| compound | case | method | remark | result |
|---|---|---|---|---|
| loss of one H atom from adsorbed Hf(NH$_3$)I$_2$ to the Hf/N-terminated HfN(100) surface, leaving Hf(NH$_2$)I$_2$* and H* | - | rev-vdW-DF2 | this method puts whole depositions too far uphill | reaction energy (each species adsorbed separately) -1.22 eV |
| cyclo[C(CH$_2$)CCCHCH]* → cyclo[C(CH)CCCHCH]* + H* step on D0₂₃-ZrAl$_3$(110) (Al termination) | - | optB88-vdW//rev-vdW-DF2 | not checked against measurements | reaction energy (each species adsorbed separately) 0.21 eV |
| fluorinated α-Al$_2$O$_3$ (0001) surface with an F coverage of 15.3 nm⁻² | ligand transfer F* + AlCl(CH3)2 → CH3* + AlFCl(CH3), which hands CH3 to a top Al atom (originally bonded to 3 O and 3 F; already with 2 CH3 in place of as many F), 1.37 nm² surface cell | HSE06-D3(BJ)//r2SCAN+rVV10 | not checked against measurements; a surface atom is also pulled from its site; other bonds change too | reaction energy (from the separated reactants to the separated products) 1.69 eV; reaction energy (from the separated reactants to the adsorbed products, before desorption) 0.44 eV; desorption energy of the gaseous product 1.25 eV |
| the reaction CH3CH2OH* → CH3CHOH* + H* on Rh(111) precovered with 1.9 (EtCp) per nm² | 1.57 nm² cell | RPBE//rev-vdW-DF2 | not checked against measurements | reaction energy (each species adsorbed separately) 0.03 eV |
| Si$_2$H$_6$* → 2 SiH$_3$* over Si-terminated tetragonal MoSi$_2$(112) bearing 5.6 I atoms/nm² | surface cell area 1.24 nm² | optB88-vdW//rev-vdW-DF2 | not checked against measurements; the surface itself rearranges; the search may have missed a lower arrangement of the layer | reaction energy (each species adsorbed separately) 0.26 eV |
| Si(110), with one F on each top Si atom | etch step (*Si)(*SiF)2SiF + F2(g) → (*Si)(*SiF)SiF2 + *SiF2 (F2 breaking the Si-Si chain bond), 1.25 nm² cell | r2SCAN+rVV10 | not checked against measurements; the molecule's second half may instead land elsewhere or escape | reaction energy (from the separated reactants to the product) -7.06 eV |
| the reaction C2H5* → C2H4* + H* on Si-terminated HfSi(210) (axes b < c < a) | - | RPBE//rev-vdW-DF2 | not checked against measurements | reaction energy (each species adsorbed separately) 0.25 eV |
| the reaction CoH(PF3)4* → CoH(PF3)3* + PF3* on Co/Si-terminated CoSi2(110) | - | RPBE//rev-vdW-DF2 | this method puts whole depositions too far uphill | reaction energy (each species adsorbed separately) -1.46 eV |
| GeSe glass | reaction Ge-Se + H2O → Ge-OH + H-Se of one molecule with one Ge-Se bond, at one 2.47 Å bond picked as typical, with the attacked Ge bonded to 2 Se and 2 Ge, and the leaving Se to 3 Ge at angles of 111° and 116° to the bond | r2SCAN on r2SCAN+rVV10 geometries | the same calculation in r2SCAN+rVV10 missed its lab check on reaction energies; a learned potential made the glass | reaction energy (from the free gas and the empty glass, negative if favourable) 1.21 eV |
| dissociation of adsorbed HCl into adsorbed Cl and H on the Si-terminated (112) surface of tetragonal WSi$_2$ at an initial fluorine coverage of 12.1 atoms/nm² | surface cell area 1.24 nm² | r2SCAN+rVV10//rev-vdW-DF2 | not checked against measurements; the surface itself rearranges; the layer rearranges into a higher form than its reference, and a lower one may exist; the layer has a lower arrangement that the search missed; the search may have missed a lower arrangement of the layer; may include a further rebuilding of the surface | reaction energy (each species adsorbed separately) -1.12 eV |
| hydroxylated β-Ga2O3(010), with 5.8 terminal OH and 5.8 bridging OH per nm² | reaction O-H* + SiCl4 → O-SiCl3* + HCl (first ligand exchange), 1.37 nm² cell | HSE06-D3(BJ)//r2SCAN+rVV10 | not checked against measurements | reaction energy (from the separated reactants to the separated products) -0.78 eV; reaction energy (from the separated reactants to the separated products, at the best site found) -0.86 eV; reaction energy (from the separated reactants to the adsorbed products, before desorption) -1.16 eV; desorption energy of the gaseous product 0.38 eV |
| cleavage of NiCl$_2$* into NiCl* and Cl* on NiAl(110) with Al/Ni termination and 7.5 preadsorbed Cl per nm² | surface cell area 0.94 nm² | optB88-vdW//rev-vdW-DF2 | this method puts whole depositions too far uphill; an adsorbed state may be short-lived | reaction energy (each species adsorbed separately) -0.69 eV |
| OH-covered bixbyite In$_2$O$_3$(111), bridging OH site density 3.4 per nm² | reaction O-InMe2* + O → O-InOMe* + Me (ligand's substitution by a radical; following O-H* + InMe3 → O-InMe2* + CH4; the grafted In is bonded to one O and one OH of the surface), 1.78 nm² surface cell | RPBE//r2SCAN+rVV10 | not checked against measurements | reaction energy (from the separated reactants to the separated products) -0.73 eV; reaction energy (from the separated reactants to the adsorbed products, before desorption) -0.67 eV; desorption energy of the gaseous product -0.06 eV |
| RuCl$_2$* → RuCl* + Cl* on a RuSi(110) slab (CsCl type, Ru/Si-terminated) with a preadsorbed Si coverage of 14.4 nm⁻² | surface cell area 0.97 nm² | r2SCAN+rVV10//rev-vdW-DF2 | this method puts whole depositions too far uphill; the surface itself rearranges; an adsorbed state may be short-lived | reaction energy (each species adsorbed separately) -0.70 eV |
| SiH$_3$CH$_3$* dissociation to SiH$_2$CH$_3$* + H* on the (10$\bar{1}$2) face of Si-terminated TaSi$_2$ carrying 7.9 CH$_3$ per nm² | surface cell area 1.53 nm² | optB88-vdW//rev-vdW-DF2 | not checked against measurements; the surface itself rearranges; the layer rearranges into a lower form than its reference; an adsorbed state may be short-lived; the layer rearranges into a higher form than its reference, and a lower one may exist; the layer has a lower arrangement that the search missed | reaction energy (each species adsorbed separately) -0.46 eV |
| clean rutile SnO$_2$(110) surface | etch step *OH + *OH → *O + H2O(g) (H2O forming from OH and a neighbouring OH; once the site has reacted with 2 HF), 1.29 nm² surface cell | rev-vdW-DF2//r2SCAN+rVV10 | not checked against measurements; sensitive to the slab's thickness; the initial surface may have a lower form | reaction energy (to the separated products) 3.30 eV; reaction energy (to the adsorbed products, before desorption) 1.33 eV |